DFT results

GGA-PBEsol run on Cu₂PdSc₈ in C2/m finished: volume per atom = 19.9 Å3/atom
GGA-PBEsol run on GaCu₂CaGe in Imm2 finished: electronic DOS in a window of about ±0.2 eV centered on the Fermi energy = 0.397 states/eV per atom
PBEsol+D3(BJ) run on Ca3STe2 in P63/mmc, (10-10) surface, 7.3 Å film (remark: doubtful: the cells may differ in a second way, such as a distortion that only some of them made, so their differences needn't come from the stated change) finished: electron affinity (EA) = 3.34 eV
r2SCAN meta-GGA run on omega-Ti, La substitutional (14-fold site), 5.56% La doping finished: lattice parameter a = 4.637 Å, c-axis lattice parameter = 2.874 Å, average nearest-neighbor distance at the 14-coordinate dopant site = 3.094 Å, lattice volume change on a per-atom basis = 4.840 %
DFT-LDA run on ZnCd₂SSe₂ in P3m1, neutral S vacancy (next to 1 Cd and 3 Zn), 36-atom simulation cell, with respect to the elemental phases (remark: doubtful: it includes the strain energy of another functional's geometry) finished: defect formation enthalpy ΔH_f = 3.15 eV
r2SCAN+SOC run on Pd₅PtSr₄P₆ in Immm, neutral Pd vacancy (site 3 of 3), periodic cell with 32 atoms finished: electronic DOS in a window of about ±0.4 eV centered on the Fermi energy = 0.339 states/eV per atom
optB88-vdW run on NiCoCa₂O₂ in I-42m (remark: doubtful: it includes the strain energy of another functional's geometry) finished: formation energy referenced to the P42/mmc phases of CaNiO and CaCoO = 21.26 meV atom⁻¹
r2SCAN meta-GGA run on AlNiYb in P31m (remark: doubtful: it relaxed to a cell whose proportions differ from the given one's by over 8%) finished: electronic DOS in a window of about ±0.4 eV centered on the Fermi energy = 3.249 states/eV per atom
HISS run on SnWV in I4/mmm, (101) slab, film 9.4 angstroms in thickness finished: electronic DOS in a window of about ±0.2 eV centered on the Fermi energy = 0.573 states/eV per atom
GGA-PBEsol run on GaIr₂Ti in P4/mmm finished: electronic DOS in a window of about ±0.4 eV centered on the Fermi energy = 0.529 states/eV per atom
r2SCAN+SOC run on GaZn₂Sc in P4/mmm, Sn-on-Ga substitution, 1 in every 8 substituted finished: electronic DOS in a window of about ±0.4 eV centered on the Fermi energy = 0.477 states/eV per atom
DFT-LDA run on CdSbO₂Cl in P2₁/m, (010) slab, film 10.0 angstroms in thickness finished: calculated energy gap = 2.44 eV
HSE06+D3(BJ) run on Sn₄GeS₄Se₆ in Cm, nanosheet, 2-layer finished: effective mass of electrons = 0.36 mₑ
PBEsol+U run on NiMg₃O₄ in Cmmm finished: net magnetic moment μ = 0.25 μB/atom
GAM run on PbIn₂HgCl₄ in C2/m, (010) slab, film 10.8 angstroms in thickness finished: electron affinity (EA) = 3.21 eV
BEEF-vdW run on AlB₃N₄ in R3m, (11-20) slab, film 5.4 angstroms in thickness finished: electron affinity (EA) = 2.61 eV